DFT results

crystal & space group & system & method & remark & P Bader charge [e] & QTAIM atomic basin volume of P [Å³] \\
\hline
CoAl & Pm-3m & P trapped at a vacancy of Al, P next to 8 Co and 6 Al & DFT (r2SCAN) & run without spin, though r2SCAN would give the crystal moments & -0.58 & 13.2 \\